DFT results

r2SCAN gives monoclinic SrNiO2 (C2/c) a volumetric mass density of 5.05 g/cm3, a decomposition energy ΔE_d (compound minus competing phases) of 0 meV per atom and an E_coh of 5.12 eV atom⁻¹. r2SCAN gives monoclinic GeIrO4 (P2/m) a volumetric mass density of 7.75 g/cm3 and an E_coh of 4.89 eV atom⁻¹. r2SCAN predicts that orthorhombic TiFeCo (Imma) has a volumetric mass density of 6.96 g/cm3, a decomposition energy ΔE_d (compound minus competing phases) of 69 meV per atom, an E_coh of 4.93 eV atom⁻¹ and a DOS at E_F of 0.92 per eV per atom. r2SCAN gives orthorhombic La3CAs (Pnma) a volumetric mass density of 6.65 g/cm3, an E_coh of 5.28 eV atom⁻¹ and a DOS at E_F of 0.421 per eV per atom. r2SCAN gives monoclinic Yb4ZrN4 (P2/m) a volumetric mass density of 10.18 g/cm3, a decomposition energy ΔE_d (compound minus competing phases) of 62 meV per atom, an E_coh of 5.21 eV atom⁻¹ and a DOS at E_F of 1.64 per eV per atom. r2SCAN+U gives cubic Ac4FeAl3O12 (Im-3m) a volumetric mass density of 8.70 g/cm3 and a decomposition energy ΔE_d (compound minus competing phases) of 8 meV per atom. r2SCAN gives trigonal MnFe2Co3 (P-3m1) a volumetric mass density of 8.27 g/cm3, a decomposition energy ΔE_d (compound minus competing phases) of 0 meV per atom, an E_coh of 4.68 eV atom⁻¹ and a DOS at E_F of 0.15 per eV per atom. r2SCAN+U+rVV10 gives tetragonal KCu3O4 (P4/mmm) a volumetric mass density of 4.41 g/cm3 and a decomposition energy ΔE_d (compound minus competing phases) of 51 meV per atom. r2SCAN predicts that Ta3CrC4 (R-3m) has a volumetric mass density of 12.53 g/cm3, a decomposition energy ΔE_d (compound minus competing phases) of 19 meV per atom, an E_coh of 7.69 eV atom⁻¹ and a DOS at E_F of 0.31 per eV per atom. r2SCAN gives monoclinic KV5Se8 (C2/m) a volumetric mass density of 5.18 g/cm3, a decomposition energy ΔE_d (compound minus competing phases) of 4 meV per atom, an E_coh of 4.24 eV atom⁻¹ and a DOS at E_F of 0.21 per eV per atom. r2SCAN predicts that orthorhombic Th3Te (Pbcm) (spin polarization neglected) has a volumetric mass density of 10.44 g/cm3, an E_coh of 5.54 eV atom⁻¹ and a DOS at E_F of 1.081 per eV per atom. r2SCAN+rVV10 gives rhombohedral RbKBi(BO3)(CO3) (R-3m) a volumetric mass density of 4.65 g/cm3, a decomposition energy ΔE_d (compound minus competing phases) of 36 meV per atom and an E_coh of 5.15 eV atom⁻¹. optB86b-vdW predicts that rhombohedral ordered Sn0.5Ge0.5Se (R3m) has a volumetric mass density of 5.78 g/cm3 and a decomposition energy ΔE_d (compound minus competing phases) of 18 meV per atom. r2SCAN gives orthorhombic TaVSi (Pnma) a volumetric mass density of 9.94 g/cm3, an E_coh of 6.45 eV atom⁻¹ and a DOS at E_F of 0.364 per eV per atom. r2SCAN+rVV10 predicts that orthorhombic SnTe (Pnma) has a volumetric mass density of 6.32 g/cm3, a decomposition energy ΔE_d (compound minus competing phases) of 14 meV per atom and an E_coh of 3.22 eV atom⁻¹. Experimentally, SnTe (Fm-3m) has a density of 6.48 g/cm³ and a cohesive energy of 568 kJ/mol (heats of formation). r2SCAN gives rhombohedral TlLaO2 (R-3m) a volumetric mass density of 8.08 g/cm3, a decomposition energy ΔE_d (compound minus competing phases) of 112 meV per atom and an E_coh of 5.36 eV atom⁻¹.